Calculated properties

At the PBEsol + Landauer transport level, the Cu/Cu via interface, fcc (111) on both sides, with 15.1 O atoms/nm² at the interface (aligned leads with parallel close-packed rows, layers given bottom to top) (remark: the same calculation in r2SCAN missed its lab check on sharp joins of pure metals; an idealized interface) shows a specific resistance of 2.09 fΩ m², a mean electron reflection probability of 70.0 % and a Landauer conductance per area of 0.3345 ×10¹⁵ S/m². At the PBEsol on HSE06 geometries level, Zr replacing Si neighboring interstitial Li in alpha-quartz SiO2 (charge 0, spin 1/2, about C2 symmetry, nucleus: Si with 4 O at 1.59 to 1.62 Å, 3.2 Å from the atom with the most spin, mean of 2 alike) shows a net spin on the atom (in its Voronoi cell) of 0.004 electrons. According to r²SCAN + one-dimensional multiphonon theory with HSE06 coupling, Ge replacing La in A-type La2O3 (spin-polarized, total moment 0 μB at charge state +1 and 1 μB at charge state 0) (remark: one charge is never the lowest (negative U); the host also self-traps holes; such values missed their lab check badly, and real capture can be far faster) has a direct multiphonon capture cross-section at 300 K (hole capture at charge 0) of 6.3e-19 cm². At the transition-state theory on HSE06-D3(BJ)//r²SCAN+rVV10 with a ωB97M-V cluster correction level, the reaction SiH3Cl(g) → SiH2Cl* + H* (dissociative adsorption) at the two atoms of one dimer (bare Ge and bare Ge) on otherwise Cl-covered Ge(001)-2×1 (2.56 nm² cell) (remark: r2SCAN+rVV10 missed its lab check on barriers) shows a log10 of the rate of crossing the barrier in s⁻¹ (from the gas at 1 Torr, per free site, 300 °C) of 0.4, a log10 of the rate of crossing the barrier in s⁻¹ (from the gas at 1 Torr, per free site, 400 °C) of 0.6, a log10 of the rate of crossing the barrier in s⁻¹ (from the gas at 1 Torr, per free site, 500 °C) of 0.8, a log10 of the rate constant of crossing the barrier in s⁻¹ (from the adsorbed state, 300 °C) of 6.2, a log10 of the rate constant of crossing the barrier in s⁻¹ (from the adsorbed state, 400 °C) of 7.1 and a log10 of the rate constant of crossing the barrier in s⁻¹ (from the adsorbed state, 500 °C) of 7.8. At the HISS level, C on As's site with added H near the interface of Al2O3 on As-terminated In0.5Ga0.5As(001) (3.8 Å beneath the top (001) surface of In0.5Ga0.5As, As-terminated, in contact with Al2O3, interface 1) (remark: one site in one model; shallow levels aren't counted) shows a stable charge across the gap of In0.5Ga0.5As of 0.00 e. According to PBEsol at r²SCAN's lattice, Mg replacing Ga neighboring interstitial Be in GaN (charge state +1, Cs symmetry) has a mean distance from Be to 3 N neighbours (for the defect's Be) of 1.686 Å. According to r²SCAN+rVV10, antipolar orthorhombic (Pbca) HfO2 with Sc on 6.25% of the cation sites and V on 6.25% of the cation sites (stress-free, one quasi-random Hf28Sc2V2O64 cell) has an effective coordination number of Sc of 6.8, a mean bond length of Sc of 2.158 Å, an effective coordination number of Hf of 6.8, a mean bond length of Hf of 2.128 Å, an effective coordination number of V of 5.9 and a mean bond length of V of 1.945 Å. At the optB86b-vdW on r²SCAN geometries level, Na migration by the vacancy mechanism in Ru2Al3 [I4/mmm] (on Al's site, paired with a vacancy of Al) (remark: not checked against measurements; an upper bound; activation energies built on it missed their lab check) shows a migration barrier (within the (001) plane) of 1.18 eV, a upper bound on the migration barrier (in all three dimensions) of 3.40 eV and a top of the highest hop in which the guest moves (above the lowest guest-vacancy pair) of 0.24 eV. According to r²SCAN on HSE06 geometries, Ga replacing Mg neighboring N replacing O in MgO (charge -1, spin 1/2, about C4v symmetry, nucleus: O with 6 Mg at 2.08 to 2.14 Å, 4.91 Å from the atom with the most spin, mean of 4 alike) (remark: this charge is never the stable one) has a quadrupole coupling eQVzz/h of ¹⁷O of 0.36 MHz and a net spin on the atom (in its Voronoi cell) of 0.002 electrons. At the ωB97M-V/SMD//B3LYP-D4 level, the third transition state in the aqueous cleavage of the Si-O bond of Si(OH)2-O in the ring Si(OH)2O(SiH2O)2 (a cluster model of strained SiO2) by HF with HCl (3 further explicit waters, etchant at 1 mol/L, its parts already together, associative path; at this point: Si-O breaks and H transfer) shows a Si-O Wiberg bond order (bond to the leaving group) of 0.41, an intrinsic atomic orbital charge on the central Si of 1.93 e and an intrinsic atomic orbital charge on the leaving O of -0.94 e. According to ωB97M-V/SMD//B3LYP-D4, the second intermediate in the aqueous cleavage of the Si-Si bond of Si(SiH3)(OH)2-SiH3 (a cluster model of silicon) by water (6 further explicit waters, in pure water, associative path; at this point: with the bond broken and a new group on the center) has an intrinsic atomic orbital charge on the central Si of 1.52 e and an intrinsic atomic orbital charge on the leaving Si of -0.27 e. According to DFT-r2SCAN, the recoil ejection of TiCl from the surface of clean TiN(100) after replacing N with 3 Cl at 1.4 nm⁻² (collective kick of the TiCl unit (shared ligands in) along the surface normal, outward, 4 Ti–N and 3 Cl–Ti bonds to the surface, Ti at −2.53 Å relative to the highest atom, 0.71 nm² cell, 0 K) has a mean Bader charge of the Ti bonded to it (before the kick) of 1.68 e. At the DFT-HSE06 level, interstitial Si in 3C-SiC [F-43m] (3C polytype, charge +3, spin 1/2, about C3v symmetry, nucleus: Si with 4 C at 1.81 to 2.01 Å and 1 Si at 2.40 Å, 2.4 Å from the atom with the most spin, mean of 3 alike) (remark: the cell is far too small for this state; the isotropic part lacks core polarization) shows a principal ²⁹Si hyperfine value (smallest in size) of -3.15 MHz, a principal ²⁹Si hyperfine value (middle in size) of -3.15 MHz and a principal ²⁹Si hyperfine value (largest in size) of -11.5 MHz. According to r²SCAN+rVV10 with HSE06 band edges, Li replacing In in In3AlAs4 [P-43m] (alloy with an ordered atomic arrangement) has a highest stable charge of 0.00 e and a lowest stable charge of -2 e. At the DFT-r2SCAN level, an ordered alloy with S on 1 of 16 Ru sites in Ru [P6_3/mmc] (neutral Ru15S cell of symmetry Pm, in tension along [0001], other stresses relaxed) (remark: the cell distorts with no load, and only one orientation of that was followed) shows a true tensile stress (at 1% tensile strain) of 4.34 GPa, a true tensile stress (at 2.5% tensile strain) of 10.6 GPa, a true tensile stress (at 5% tensile strain) of 19.7 GPa, a true tensile stress (at 7.5% tensile strain) of 26.7 GPa, a true tensile stress (at 8.8% tensile strain) of 28.8 GPa and a true tensile stress (at 9.4% tensile strain) of 29.3 GPa. According to r²SCAN+rVV10, a Zr atom (in H2O2Zr; bonded to 2 O, and to 2 O of the surface) of the adsorbed product of the step O-H* + O-Zr(OH)3* → (O)2Zr(OH)2* + H2O (earlier: ZrCl4 binds at O-H and loses Cl as HCl, then H2O replaces the grafted group's Cl with OH, releasing HCl (three times)) on surface-hydroxylated m-HfO2(-111) (2.3 OH_t and 2.3 OH_br per nm²) (coverage 0.76 × 10¹⁴ cm⁻²) (remark: the product may have lower forms) has a shortest bond length Zr-O of 1.95 Å, a longest bond length Zr-O of 2.08 Å, a shortest bond length Zr-O (to the surface) of 1.89 Å, a longest bond length Zr-O (to the surface) of 1.95 Å and a height above the adsorbate-free surface's top heavy atom of 0.8 Å. At the DFT-HSE06 level, an In vacancy near the interface of Al2O3 on In-terminated InP(001) (1.2 Å into the InP from interface 1, the upper cation-terminated (001) face of InP against Al2O3, at a site bonded to 2 O + 2 P) (remark: one site in one model; a metastable level; the defect moves or rebonds away from this site; includes a wider rearrangement of the stack; not converged with the cell's size; a charge may be bound only by the small cell; this method missed its lab check) shows a transition level above valence band of InP (+2/+1) of 0.21 eV, a transition level below conduction band of InP (+2/+1) of 1.11 eV, a transition level above valence band of amorphous Al2O3 (+2/+1) of 1.94 eV and a transition level below conduction band of amorphous Al2O3 (+2/+1) of 3.50 eV. At the DD-PBE0 on HSE06 geometries level, Cl replacing O neighboring Ta replacing Zr in monoclinic ZrO2 (charge -1, spin 1/2, on the O site with 3 Zr at a mean 2.09 Å, about C1 symmetry, nucleus: Ta with 6 O at 2.09 to 2.32 Å and 1 Cl at 2.39 Å, part of the defect and with the most spin) (remark: this charge is never the stable one) shows a net spin on the atom (in its Voronoi cell) of 0.685 electrons. According to RPBE ΔSCF on r²SCAN+rVV10 geometries, an S atom (bonded to C, and to 2 Mo of the surface) of intact adsorbed COS on clean Mo(110) (coverage 0.89 × 10¹⁴ cm⁻²) (remark: its lab check passed, but had no case like this; partly dissociated, with a bond stretched by over 18%; at best metastable, as a reacted form is lower) has a core-level S 2p3/2 binding energy (from the Fermi level, calibrated to one measured line) of 161.99 eV. According to r²SCAN molecular dynamics, the recoil ejection of F from the surface of initially bare amorphous InGaZnO4 surface modified by 3.4 added HF per nm² (1.16 nm² slab at 0 K, F launched at 6.529 eV along the outward normal from 0.90 Å below the top atom, 1 bond to substrate In, single run) (remark: the fragment may still share charge with the slab where its flight was stopped; a learned potential made the glass) has a rise of the F (at 6.73 fs) of 0.54 Å, a rise of the F (at 14.03 fs) of 1.07 Å, a rise of the F (at 20.78 fs) of 1.51 Å, a rise of the F (at 29.66 fs) of 2.02 Å, a rise of the F (at 40.16 fs) of 2.55 Å and a rise of the F (at 50.66 fs) of 3.03 Å. According to HISS + one-dimensional multiphonon theory with HSE06 coupling, Re replacing In in bixbyite In2O3 (In site with O coordination number 6 and average bond distance 2.18 Å, supercell moment 2 μB for charge +2, 3 μB for charge +1, metastable atomic arrangement for charge +2) (remark: other routes probably dominate; such values missed their lab check badly, and real capture can be far faster) has a direct multiphonon capture cross-section at 300 K (electron capture at charge +2) of 6.3e-17 cm². According to PBEsol ΔSCF on r²SCAN+rVV10 geometries, a surface Zn atom (bonded to 2 F and O, and to Cl of the adsorbate; 1.3 Å below the adsorbate-free surface's top heavy atom) beside reacted BCl3 (split into BCl2 (on O) and Cl (on Zn)) on ZnO(10-10) (wurtzite), fluorinated, 11.9 F per square nanometre (coverage 0.75 × 10¹⁴ cm⁻²) (remark: its lab check passed, but had no case like this; the surface is metastable, as it has a lower form; its calibration, in a metal, may not carry over; other products may be lower) has a core-level Zn 2p3/2 binding energy (from the vacuum level of the adsorbate-free surface, calibrated to one measured line) of 1028.28 eV. At the DFT-r2SCAN level, an O atom (bonded to 1 In and 2 Ga; 2.66 Å from the defect) at an O vacancy holding one H (charge +1; as H on metal; the missing O was bonded to 3 Ga; nearest metals Ga at 1.6 Å, Ga at 2.8 Å, Ga at 2.9 Å, In at 3.1 Å and Ga at 3.5 Å) in a-InGaO (In:Ga = 1:2) (remark: not checked against measurements; a learned potential made the glass; without the cell's charged background, about 0.2 eV higher per unit of positive charge; with the core hole its sign may differ) shows an initial-state O 1s binding-energy shift (relative to its element's mean in the defect-free film) of 0.22 eV and an initial-state O 1s binding-energy shift (relative to the same atom without the defect) of -0.12 eV. According to optB88-vdW on rev-vdW-DF2 geometries, an ordered monolayer of the thiol C6H5F9S (R-SH → RS* + H*, R = 1H,1H,2H,2H-perfluorohexyl, H* on a surface anion) on unmodified AlN (10-10) surface (remark: not checked against measurements; a small difference, which magnifies errors) has a reaction energy per added molecule (on going from 2.16 to 2.59 per nm², negative if favourable) of -3.4 eV and a reaction energy per added molecule (on going from 2.59 to 3.24 per nm², negative if favourable) of -3.9 eV. At the r²SCAN+rVV10 level, the etch step (*Ge)GeCl3 + HCl(g) → *GeH + GeCl4(g) (HCl breaking the last Ge-Ge back bond; once the site has reacted with 2 Cl2) on Si0.5Ge0.5(100)-(2×1):Cl (one Cl per dimer atom) (at the Ge initially coordinated to three Cl (2.17, 2.17, 2.18 Å) and one Ge (2.57 Å), cleavage of its 2.57 Å bond, 1.22 nm² surface cell) (remark: includes the strain of a crowded layer; may include the relief of strain in an etched pit; one random arrangement of the alloy) shows a change in the cell's outward dipole (after the step, with any gaseous product gone, from the surface before the step) of 0.18 e Å. According to DFT (LDA), ZrO2:Ga (12.5 cat%) in the monoclinic P21/c phase with compensating V_O on 3.12% of sites (epitaxially strained to the (111) plane of the polar phase at 0% biaxial strain, in its own lowest-energy orientation, single Zr28Ga4O62 SQS) (remark: not checked against measurements; the monoclinic phase is strongly distorted) has a mean static permittivity (at fixed strain) of 24.6, a static permittivity normal to the film (at fixed strain, with its long axis at about 55° to the film's normal, its twofold axis at about 55° to the film's normal and the normal within its acute angle) of 21.3, a mean optical permittivity of 5.12, a lowest principal static permittivity (at fixed strain) of 17.5, a middle principal static permittivity (at fixed strain) of 22.4 and a highest principal static permittivity (at fixed strain) of 33.7. According to r²SCAN+rVV10, an orthorhombic (Pca2_1) HfO2(111) ferroelectric capacitor with Ru(0001) electrodes at zero bias (6 cation planes thick, hcp Ru strained to fit the film, abrupt single-domain model, polarization counted from cubic fluorite, with 1/2 F added for each outermost cation at its top interface, polarized toward the top interface) (remark: not checked against measurements; includes any change in the interface's reconstruction) has an energy change from the stoichiometric interface (relative to F2 at 0 K, uncorrected) of -3.93 eV per F added. At the DFT-r2SCAN level, wurtzite AlN with Sr on 8.33% of the cation sites and Zr on 8.33% of the cation sites (stress-free, one quasi-random Al40Sr4Zr4N48 cell, uniform polarization reversal through the layered hexagonal structure) (remark: not checked against measurements) shows a switching barrier of 271.1 meV per formula unit, an energy of the reversed state relative to the start, with the dopants left in place of 25.0 meV per formula unit and a spontaneous polarization (half the charge switched along c) of 122.9 μC/cm². At the r²SCAN+rVV10 level, an O vacancy near the interface of amorphous Al2O3 on SnO(001) (1.1 Å into the amorphous Al2O3 from interface 1) (remark: one site in one model; shallow levels aren't counted) shows a stable charge across the gap of SnO of 0.00 e. According to ωB97M-V/SMD//B3LYP-D4, the TS2 structure on the Ga–N cleavage pathway of Ga(NH2)2(NH3)-NHGa(NH2)2(NH3) (a molecular model of GaN) reacting with H3PO4 in water (3 further explicit waters, etchant at 1 mol/L, a path on which the metal first binds the new group; at this point: Ga-N breaks) has a Ga-N Wiberg bond order (bond to the leaving group) of 0.09, an intrinsic atomic orbital charge on the central Ga of 1.26 e and an intrinsic atomic orbital charge on the leaving N of -1.00 e. At the optB88-vdW//rev-vdW-DF2 level, CH3CH2OH(ads) on Rh(111) with an initial EtCp coverage of 1.9 per nm² (A = 1.57 nm²) (remark: the same calculation in rev-vdW-DF2 missed its lab check on clean surfaces) shows an adsorption energy (negative if bound) of -0.67 eV. According to HISS, interstitial Mo in α-Al2O3 [R-3c] (spin-polarized, total moment 1 μB at charge state -1 and 0 μB at charge state -2) (remark: one charge is never the lowest (negative U); such values missed their lab check) has a vertical emission energy if radiative (electron capture at charge -1) of 0.81 eV, a vertical photoionization energy (electron release from charge -2) of 3.05 eV, a vertical emission energy if radiative (hole capture at charge -2) of 6.40 eV and a vertical photoionization energy (hole release from charge -1) of 8.63 eV.